{"formula": "chalcopyrite ZnSiAs2", "experiment": "formation enthalpy -92.9 kJ/mol", "xc": "r2SCANh", "ΔHf [eV per atom]": -0.30}
{"formula": "monoclinic V2O5", "sg": "P21/m", "case": "spin-unpolarized", "experiment": "V2O5 (Pmmn): formation enthalpy -1558 kJ/mol (298 K)", "xc": "r2SCAN+U+rVV10", "ΔHf [eV per atom]": -2.24}
{"formula": "Ga2Se5", "sg": "Pnnm", "xc": "r2SCANh", "ΔHf [eV per atom]": -0.49}
{"formula": "tetragonal Re2WSi5", "sg": "P4/mmm", "xc": "DFT (r2SCAN)", "ΔHf [eV per atom]": -0.30}